First-principles data

DFT-LDA predicts that GaAl2N3 [P3m1] (remark: doubtful) has a hole mass (harmonic mean over directions) of 0.582 m_e. GGA-PBEsol predicts that Ge2Si3 [Imm2] (+0.5% uniaxial strain along [001]) has a hole mass (harmonic mean over directions) of 0.166 m_e, an energy relative to the unstrained cell of 0.168 meV/atom and a uniaxial stress, positive in tension of 0.555 GPa. GGA-PBE gives WMoS2Se2 [P3m1] (at 2 GPa) a hole mass (harmonic mean over directions) of 0.727 m_e. PBE+D3(BJ) predicts that GaAl2B3N6 [Cm] has a hole mass (harmonic mean over directions) of 0.797 m_e. DFT-LDA gives Y3Sc2GaN6 [Cm] a hole mass (harmonic mean over directions) of 0.480 m_e. GGA-PBEsol predicts that Sc2In3GaN6 [Cm] (-2.4% biaxial strain in the (001) plane) has a hole mass (harmonic mean over directions) of 0.824 m_e and a mean in-plane stress, positive in tension of -9.575 GPa. r²SCAN+D3(BJ) gives HfZrGe2O8 [C2/m] (remark: doubtful) a hole mass (harmonic mean over directions) of 1.295 m_e. GGA-PBEsol predicts that In5GaP6 [P31m] has a hole mass (harmonic mean over directions) of 0.163 m_e, a shear modulus (Hill average) of 34.32 GPa, a Young's modulus (Hill average) of 88.35 GPa, an elastic constant C11 of 118.5 GPa and an elastic constant C12 of 49.67 GPa. GGA-PBEsol gives Hf3ZrO8 [P-4m2] (on the lattice of Hf3TiO8) a hole mass (harmonic mean over directions) of 1.112 m_e. GGA-PBE gives PbSi5C5Sn [P3] a hole mass (harmonic mean over directions) of 0.452 m_e. GGA-PBEsol predicts that Li2GaAlO4 [C2/m] (+3% biaxial strain in the (010) plane) has a hole mass (harmonic mean over directions) of 1.125 m_e, an energy relative to the unstrained cell of 13.27 meV/atom and a mean in-plane stress, positive in tension of 8.378 GPa. GGA-PBEsol predicts that ZrSnO4 [Cmmm] has a hole mass (harmonic mean over directions) of 1.686 m_e. r²SCAN+rVV10 gives WMo3Te8 [Imm2] (remark: doubtful) a hole mass (harmonic mean over directions) of 1.363 m_e. r²SCAN predicts that YLuO3 [P3m1] has a hole mass (harmonic mean over directions) of 0.965 m_e. GGA-PBEsol gives Mg2HfZrO6 [P4/mmm] (remark: doubtful) a hole mass (harmonic mean over directions) of 1.741 m_e. GGA-PBEsol predicts that GeO2 [C2/c] (+1% biaxial strain in the (001) plane, other dimensions held) (remark: doubtful) has a hole mass (harmonic mean over directions) of 5.865 m_e.